{"compound": "YPd2Si", "space_group": "P63/mmc", "system": "(10-10) slab, 14.7 Å thin film", "method": "PBEsol", "density of states within about 0.2 eV of the Fermi level [states/eV per atom]": 0.460}